r2SCAN+U+rVV10 predicts that a neutral molybdenum vacancy in ThTaMoO6 [P21/c] (Mo-rich) has a formation energy E_f of 4.0 eV.
r2SCANh gives Mg2MnO4 [P4122] a formation energy from the elements of -2.6 eV per atom.